Calculated properties

| Formula | Space group | System | Functional | Remark | Result | measured |
|---|---|---|---|---|---|---|
| Zr<sub>2</sub>NbWC<sub>4</sub> | C2/m | +2.4% uniaxial strain parallel to [100] | DFT (r2SCAN) | - | maximum first-shell bond length around zirconium 2.347 Å; average strain perpendicular to the loading direction -0.550 % | - |
| WZ AlAs | - | (0001) biaxial strain, ε = -1.5% | DFT-LDA | - | theoretical VBM–CBM gap 1.48 eV | unstrained AlAs (F-43m): band gap = 2.15 eV (300 K) |
| In<sub>2</sub>AlSb<sub>3</sub> | Cm | ordered, space group Cm, 39% unlike pairs | DFT (PBEsol) | - | theoretical VBM–CBM gap 0.19 eV | - |
| SmCe | P4/mmm | - | PET-OMat-S (machine-learned potential) | - | bulk modulus B 29 GPa | - |
| CuAu | Pm-3m | cell parameters taken from CuZn | DFT (PBEsol) | - | theoretical VBM–CBM gap 0.00 eV | - |
| YNbSi2 | Pmc21 | - | DFT (PBE) | - | cell volume per atom 18.1 Å3/atom | - |
| InAlAsSb | P3m1 | (10-10) biaxial strain, ε = +1.5% | r²SCAN+D4 | - | theoretical VBM–CBM gap 0.23 eV | - |
| Ni<sub>3</sub>Cu<sub>3</sub>Sn<sub>2</sub> | Pm | - | DFT (r2SCAN) | - | density of states within about 0.2 eV of the Fermi energy 0.488 states/eV per atom | - |
| AgAuCuSn | P3m1 | - | DFT-LDA | doubtful: it includes the strain energy of another functional's geometry | heat of formation 0.16 eV atom⁻¹ | - |
| coloradoite (HgTe) | - | - | DFT (PBE) | - | Debye temperature from elastic constants 131.4 K | Debye temperature = 147.5 K |
| orthorhombic CsPbBr<sub>3</sub> | - | - | HSE06@PBE | - | theoretical minimum direct energy gap 3.802 eV | - |
| Co3PdSi4 | R3 | at 4 GPa | DFT (PBEsol) | - | cell volume per atom 11.2 Å3/atom | - |
| kotoite (Mg<sub>3</sub>B<sub>2</sub>O<sub>6</sub>) | - | - | DFT (PBEsol) | - | hole effective mass m<sub>h</sub>* harmonically averaged over directions 3.304 mₑ | - |
| ordered Sn<sub>0.5</sub>Si<sub>0.5</sub>O<sub>2</sub> | C2 | (100) biaxial strain, ε = +1.5% | DFT (PBE) | - | cell length a 9.076 Å; unit-cell edge length b 5.350 Å; lattice constant c 9.315 Å; density ρ 3.096 g cm⁻³; mean NN distance 1.768 Å; minimum first-shell distance around O 1.625 Å | - |
| spinel CoNi<sub>2</sub>S<sub>4</sub> | Fd-3m | - | DFT (r2SCAN) | - | cell volume per atom 14.5 Å3/atom | - |
| MnCoPt<sub>3</sub>Pd<sub>3</sub> | P-4m2 | -3.6% uniaxial strain parallel to [001] | DFT (PBE) | - | net magnetization 0.96 Bohr magnetons per atom | - |